Simulation summary

r2SCAN meta-GGA run on (110) cubic OsV surface in #221, terminated by OsV over OsV finished: surface relaxation Δz of the outer V atoms (relative to the slab center, outward positive) = 0.08 Å, surface relaxation Δz of the outer Os atoms (relative to the slab center, outward positive) = -0.17 Å
r2SCAN meta-GGA run on (100) cubic In3O8P2 surface in #220, terminated by a half layer of O over P, 2 O, 3 In, 2 O, P, 4 O and P finished: surface relaxation Δz of the outer O atoms (relative to the slab center, outward positive) = -0.04 Å
r2SCAN meta-GGA run on hexagonal La2O3 in P-3m1, (01-11) surface, ending in O over La finished: surface relaxation Δz of the outer O atoms (relative to the slab center, outward positive) = -0.09 Å
r²SCAN+rVV10 run on (001) orthorhombic IST surface in #71, terminated by a half layer of InSb over In finished: surface relaxation Δz of the outer In atoms (relative to the slab center, outward positive) = -0.25 Å, surface relaxation Δz of the outer Sb atoms (relative to the slab center, outward positive) = 0.07 Å
r2SCAN meta-GGA run on (001) orthorhombic AsCdGeP surface in #24, terminated by a half layer of As over CdGe finished: surface relaxation Δz of the outer As atoms (relative to the slab center, outward positive) = 0.13 Å
r2SCAN meta-GGA run on (131) monoclinic S5Sc6Se surface in #12, terminated by Sc over Sc4SeS5 finished: surface relaxation Δz of the outer Sc atoms (relative to the slab center, outward positive) = -0.25 Å
r2SCAN meta-GGA run on DyCuSb2 in P4/nmm, (100) surface, ending in DyCuSb2 over DyCuSb2 finished: surface relaxation Δz of the outer Dy atoms (relative to the slab center, outward positive) = -0.30 Å, surface relaxation Δz of the outer Cu atoms (relative to the slab center, outward positive) = -0.52 Å, surface relaxation Δz of the outer Sb atoms (relative to the slab center, outward positive) = 0.28 Å
r2SCAN meta-GGA run on (110) cubic Al18Mg3V2 surface in #227, terminated by 1.5 Al (out of 5 Al) over a half layer of MgV, 2 Al, 3.5 Al (out of 5 Al) and Mg2VAl4 finished: surface relaxation Δz of the outer Al atoms (relative to the slab center, outward positive) = -0.19 Å
r2SCAN meta-GGA run on (110) cubic NY3Zn surface in #221, terminated by a half layer of Y over YZnN finished: surface relaxation Δz of the outer Y atoms (relative to the slab center, outward positive) = -0.50 Å
r2SCAN meta-GGA run on (111) C15 Ir2Y surface, terminated by a half layer of Ir over Y finished: surface relaxation Δz of the outer Ir atoms (relative to the slab center, outward positive) = -0.10 Å
r²SCAN+rVV10 run on (121) triclinic CuC5N2H5I surface in #2, terminated by I over H and 2 H finished: surface relaxation Δz of the outer I atoms (relative to the slab center, outward positive) = -0.05 Å
r²SCAN+U run on (100) monoclinic O9Ti3V2 surface in #15, terminated by O over Ti finished: surface relaxation Δz of the outer O atoms (relative to the slab center, outward positive) = 0.37 Å